We ran BEEF-vdW on TiCdTl2O4 in I-4 and found that its volume is 20 Å³ per atom. We ran r2SCAN meta-GGA on Sn substituting for P in In3Al3PAs5 in P1 (1 in 4) and found that its lattice constant a is 4.146 Å, its lattice constant b is 8.319 Å, its lattice constant c is 9.319 Å, its mean distance from the doped site to its 4 nearest neighbours is 2.681 Å and its change in volume per atom is 1.537 %.